First-principles data

At the DFT (r2SCAN) level, SnTa8 (C2/m, monoclinic) shows a shear modulus μ of 65 GPa and a modulus of elasticity in tension of 175 GPa. At the PBE0 level, Ca7O32PdSr24 (R3m, rhombohedral) shows a theoretical bandgap of 3.32 eV.